According to rev-vdW-DF2, an ordered monolayer of the thiol C12H26S (R-SH → RS* + ½ H2, R = dodecyl) on bare Ti(0001) (4.49 molecules per nm², 1 per cell) (remark: this kind of calculation missed its lab check; r2SCAN+rVV10's magnetism here may be an artefact; such changes were mostly too negative; without spin, though the layer may be magnetic) has a change in work function on coating of -1.93 eV.
At the DFT (r2SCAN) level, Be on Ga's site next to In on Ga's site in wurtzite GaN (P63mc) (charge -1) (remark: such values missed their lab check) shows an initial-state N 1s binding-energy shift from the perfect crystal (one atom 1.1 Å from the defect's centre) of -0.97 eV, an initial-state N 1s binding-energy shift from the perfect crystal (mean over 2 atoms 2.4 Å from the defect's centre) of -0.82 eV, an initial-state N 1s binding-energy shift from the perfect crystal (mean over 2 atoms 2.7 Å from the defect's centre) of -0.52 eV, an initial-state N 1s binding-energy shift from the perfect crystal (one atom 3.2 Å from the defect's centre) of -0.88 eV, an initial-state N 1s binding-energy shift from the perfect crystal (one atom 3.5 Å from the defect's centre) of -0.44 eV and an initial-state N 1s binding-energy shift from the perfect crystal (one atom 3.6 Å from the defect's centre) of -0.50 eV.
At the r²SCAN+rVV10 level, the reaction Si-H* + WCl5 → Si-WCl4* + HCl (ligand exchange on a hydrogen-ended surface) on Si(100)-(2×1), with one H on each dimer atom (1.18 nm² cell) (remark: not checked against measurements) shows an activation barrier (from the adsorbed state) of 1.04 eV, a transition-state energy (relative to the separated reactants) of 0.24 eV, a reverse barrier (from the adsorbed products) of 0.32 eV and an overall barrier (largest rise from any state to a later one, desorption included) of 1.04 eV.
At the PBEsol ΔSCF on r²SCAN+rVV10 geometries level, an O atom (bonded to C; one of 2 alike) of intact adsorbed dicobalt hexacarbonyl tert-butylacetylene on bare Ru(0001) (coverage 0.63 per nm²) (remark: its lab check passed, but had no case like this; partly dissociated, with a bond stretched by over 18%; a charge-transfer final state, so the main line may lie higher) shows a core-level O 1s binding energy (from the Fermi level, calibrated to one measured line) of 532.43 eV.
According to ωB97X-D3(BJ), the product complex of the gas-phase ligand exchange Ir(cod)Cp + Al(CH3)3 → Ir(CH3)(cod) + Al(CH3)2Cp (singlet; cod: 1,5-cyclooctadiene) has a Ir-C distance (bond that the reaction breaks) of 2.29 Å, a Ir-C Mayer bond order (bond that the reaction breaks) of 0.85, a Al-C distance (bond that the reaction breaks) of 2.89 Å, a Al-C Mayer bond order (bond that the reaction breaks) of 0.09, a Ir-C distance (bond that the reaction forms) of 2.08 Å and a Ir-C Mayer bond order (bond that the reaction forms) of 1.02.
At the G0W0@r²SCAN + r²SCAN relaxation energies level, cerium incorporated on the gallium sublattice in Al$_7$GaN$_8$ (Cm) (ordered alloy) (remark: less sure for a partly filled d or f shell; the host's gap may be too narrow; a doubtful quasiparticle; not converged with the cell's size; not checked against measurements) shows a transition level above valence band (+1/0) of 2.86 eV.
According to RPBE-D3(0) on r²SCAN+rVV10 geometries, one P atom on free-standing monolayer 1H-MoS2 with two S vacancies, one in each face and as close as they can be (remark: r2SCAN+rVV10 missed the one such barrier measured; bonds of the sheet break open; partly strain, at r2SCAN+rVV10's lattice constant) has an energy relative to the free atom (at the transition state for passing through) of -2.17 eV and an energy relative to an adatom on the pristine sheet (at the transition state for passing through) of -1.31 eV.
At the HSE06 on r²SCAN geometries level, an O atom (bonded to 1 In and 2 Ga; 3.91 Å from the defect) at interstitial H (charge -1; as a hydroxyl; nearest metals In at 2.6 Å, Ga at 2.8 Å, In at 2.9 Å, Ga at 3.0 Å and In at 3.1 Å) in amorphous In-Ga-Zn-O (In:Ga:Zn = 2:3:1) (remark: such values missed their lab check; a learned potential made the glass; metals trap two of the electrons, and in HSE06 such forms are almost never as stable as charge +1; includes a lasting rearrangement of the glass) shows a quadrupole coupling C_Q of ¹⁷O of 4.23 MHz.
At the DFT (r2SCAN) level, Pt migration by the vacancy mechanism in Ti2AlC (P63/mmc) (on Al's site, paired with a vacancy of Al) shows a magnetic moment of Pt (at the transition state) of 0 μB, a relaxation volume (at the transition state) of 0.1 Å³, a shortest Pt-Al distance (at the transition state) of 2.52 Å and a shortest Pt-Ti distance (at the transition state) of 2.74 Å.
At the DD-r²SCAN level, the complex formed by phosphorus incorporated on the carbon sublattice and magnesium incorporated on the silicon sublattice in 4H-carborundum (charge-state-specific ground-state geometry) (remark: not checked against measurements) shows a lowest principal value of the elastic dipole (positive if it expands the crystal) (charge 0) of 18.1 eV, a middle principal value of the elastic dipole (positive if it expands the crystal) (charge 0) of 27.7 eV and a highest principal value of the elastic dipole (positive if it expands the crystal) (charge 0) of 31.7 eV.
According to hybrid DFT (HSE06), iron incorporated on the lanthanum sublattice in hexagonal lanthanum sesquioxide (P-3m1) (charge +1, spin 3, about Cs symmetry, nucleus: O with 5 La at 2.68 to 2.80 Å and 4 O at 2.97 to 3.02 Å, 3.31 Å from the atom with the most spin) has a principal ¹⁷O hyperfine value (smallest in size) of 14.3 MHz, a principal ¹⁷O hyperfine value (middle in size) of 14.4 MHz, a principal ¹⁷O hyperfine value (largest in size) of -48.8 MHz and a core-polarization part of the isotropic ¹⁷O hyperfine coupling of 18.0 MHz.
According to r²SCAN+rVV10, the reaction O-Ti(C5H5)(NMe2)2* + H2O → O-Ti(C5H5)(NMe2)(OH)* + HNMe2 (co-reactant's ligand exchange; following O-H* + TiCp(NMe2)3 → O-Ti(C5H5)(NMe2)2* + HNMe2; the grafted Ti is bonded to one O of the surface) on SiO$_2$(101) (α-cristobalite, 4.9 single silanols/nm²) (1.63 nm² surface cell) has a lower bound on the transition state's imaginary frequency of 332 cm-1.
According to HSE06 on r²SCAN geometries, a Zn atom (bonded to 4 O; 3.48 Å from the defect) at an O vacancy (charge +2; the missing O was bonded to 2 Ga and 2 Zn; nearest metals Zn at 2.1 Å, Ga at 2.2 Å, Ga at 2.5 Å, Zn at 2.6 Å and Zn at 3.1 Å) in amorphous Ga-Zn oxide (Ga:Zn = 1:2) (remark: such values missed their lab check; a learned potential made the glass; includes a lasting rearrangement of the glass) has a quadrupole coupling C_Q of ⁶⁷Zn of 32.4 MHz.
At the DFT (r2SCAN) level, Si at the Cu(111)/β-Si$_3$N$_4$(0001) coincidence interface (area per solute 0.50 nm², supercell with 9:1 surface cells, rotation angle 0°, in-plane strains in Si$_3$N$_4$ of -0.3% and -0.3%) (remark: this method missed its lab check; an idealized interface, with no sites tried inside the Si3N4; the fracture surfaces are metastable; the conductor would break within itself first; includes a transfer of charge that parted faces wouldn't have) shows a Rice-Wang change in the work of separation per solute atom (negative if embrittling) (solute on the Si3N4 fracture surface) of -0.26 eV and a change in the work of separation per area (solute on the Si3N4 fracture surface) of -0.08 J/m².
At the DFT (r2SCAN) level, a hydroxyl's O at interstitial H (charge -1; with two electrons trapped on metals) in amorphous In-Ga-Zn-O (In:Ga:Zn = 1:1:2) (remark: such values missed their lab check; a learned potential made the glass; most sites may ionize in a larger cell; some sites aren't minima in HSE06; most sites include a lasting rearrangement of the glass; most sites are probably less stable than at charge +1) shows a size of the quadrupole coupling C_Q of ¹⁷O (mean over 33 sites) of 5.43 MHz, a size of the quadrupole coupling C_Q of ¹⁷O (lowest of 33 sites) of 2.83 MHz, a size of the quadrupole coupling C_Q of ¹⁷O (highest of 33 sites) of 7.17 MHz, a scatter (1σ) of the size of the quadrupole coupling C_Q of ¹⁷O (over 33 sites) of 1.03 MHz, a size of the quadrupole coupling C_Q of ¹⁷O (mean over the 3 sites where it's bonded to 1 Ga and 1 Zn) of 5.79 MHz and a size of the quadrupole coupling C_Q of ¹⁷O (mean over the 3 sites where it's bonded to 2 In and 1 Ga) of 4.85 MHz.
According to ωB97M-V/SMD//B3LYP-D4, the aqueous SiH$_2$(GeH$_3$)-GeH$_3$ + NH$_2$O⁻ reaction (Si–Ge cleavage, SiGe cluster model) (with 3 extra explicit water molecules and 1 M etchant, via an associative route) (remark: this method missed its lab check; the change with temperature is unreliable; ωB97M-V's barriers for Ge and SiGe are far above those from measured etch rates) has a Gibbs energy barrier at 80 °C (largest rise from the reactants or any minimum reached first) of 42.6 kJ/mol and a log10 of the Eyring rate per bond in s⁻¹ (80 °C, 1 mol/L of etchant) of 6.6.
At the r²SCAN molecular dynamics level, one impact of a neutral 75 eV Ar atom on bare Cu(111) (incident along the normal, aimed at a point 0.1 Å from the middle of the widest gap between the top atoms, on a line that passes 1.36 Å from Cu at the top and 1.47 Å from Cu at the top, slab at 0 K, at the moment of the greatest force on the projectile) (remark: one trajectory, not a mean) shows a force on the projectile of 55.7 eV/Å, a distance from the projectile to the nearest Cu atom of 1.42 Å, a depth of the projectile (below the host's highest atom, negative above it) of 2.90 Å and a kinetic energy of the projectile of 2.59 eV.
At the DFT (r2SCAN) level, a Ga atom (bonded to 4 O; 3.67 Å from the defect) at an O vacancy holding one H (charge -1; as H on metal; the missing O was bonded to 1 In, 1 Ga and 1 Zn; nearest metals In at 1.9 Å, Ga at 2.0 Å, Zn at 2.4 Å, In at 2.5 Å and Ga at 3.0 Å) in amorphous In-Ga-Zn oxide (In:Ga:Zn = 3:2:1) (remark: not checked against measurements; a learned potential made the glass; it may ionize in a larger cell; metals trap two of the electrons, and in HSE06 such forms are almost never as stable as charge +1; includes a lasting rearrangement of the glass; without the cell's charged background, about 0.2 eV higher per unit of positive charge; with the core hole its sign may differ) shows an initial-state Ga 1s binding-energy shift (relative to its element's mean in the defect-free film) of -0.31 eV and an initial-state Ga 1s binding-energy shift (relative to the same atom without the defect) of 0.06 eV.
At the transition-state theory on RPBE//r²SCAN+rVV10 level, the reaction NH2(g) + H* → NH3(g) (abstraction by a radical) at a surface N atom on H-covered AlN(000-1) (H on three top atoms in four, 1.00 nm² cell) (remark: r2SCAN+rVV10 missed its lab check on barriers; the barrier may be largely the molecule's release from another site) shows a log10 of the rate of crossing the barrier in s⁻¹ (from the gas at 1 Torr, per free site, 1100 °C) of 3.0, a log10 of the rate of crossing the barrier in s⁻¹ (from the gas at 1 Torr, per free site, 1350 °C) of 3.2 and a log10 of the rate of crossing the barrier in s⁻¹ (from the gas at 1 Torr, per free site, 1600 °C) of 3.4.
According to hybrid DFT (HSE06), nickel incorporated on the silicon sublattice in zinc-blende GeSi (F-43m) (an ordered alloy, charge -2, spin 1, about C3v symmetry, nucleus: Ni with 4 Ge at 2.33 Å, part of the defect and with the most spin) (remark: not checked against measurements) has a quadrupole coupling eQVzz/h of ⁶¹Ni of -38.6 MHz and a field-gradient asymmetry η of 0.00.
According to DFT (r2SCAN), an O atom (bonded to 2 In and 1 Zn; 3.70 Å from the defect) at interstitial H (charge -1; as a hydroxyl; nearest metals Zn at 2.5 Å, In at 2.6 Å, In at 2.9 Å, In at 2.9 Å and In at 3.0 Å) in amorphous In-Zn oxide (In:Zn = 5:1) (remark: such values missed their lab check; a learned potential made the glass; it may ionize in a larger cell; metals trap two of the electrons, and in HSE06 such forms are almost never as stable as charge +1) has a quadrupole coupling C_Q of ¹⁷O of -4.25 MHz and a field-gradient asymmetry η of 0.86.
According to HSE06 on r²SCAN geometries, an O atom (bonded to 2 Ga and 1 Zn; 3.73 Å from the defect) at an O vacancy holding one H (charge -1; as H on metal; the missing O was bonded to 2 Ga and 2 Zn; nearest metals Ga at 1.6 Å, Ga at 2.1 Å, Zn at 2.4 Å, Zn at 3.3 Å and Zn at 3.4 Å) in amorphous gallium-zinc oxide (2:1 Ga:Zn) (remark: such values missed their lab check; a learned potential made the glass; metals trap two of the electrons; includes a lasting rearrangement of the glass) has a quadrupole coupling C_Q of ¹⁷O of 4.80 MHz.
According to harmonic transition-state theory on rev-vdW-DF2, the reaction ZrCpCl* → Zr(Cp)* + Cl* on Si-terminated ZrSi2(021) (axes c < a < b) (remark: this method missed its lab check on barriers) has a log10 of the forward rate constant in s⁻¹ (200 °C) of 5.6, a log10 of the forward rate constant in s⁻¹ (300 °C) of 6.9, a log10 of the forward rate constant in s⁻¹ (400 °C) of 7.8 and a log10 of the backward rate constant in s⁻¹ (300 °C, per site at unit coverages) of 5.3.
According to r²SCAN+rVV10, antipolar orthorhombic (Pbca) ZrO2 with V on 12.5% of the cation sites and N on 6.25% of the anion sites (stress-free, one quasi-random Zr28V4O60N4 cell) (remark: not checked against measurements; the polar phase is strongly distorted; a more distorted form of the stress-free polar phase is lower) has an energy relative to the polar Pca21 phase of 26.2 meV per formula unit.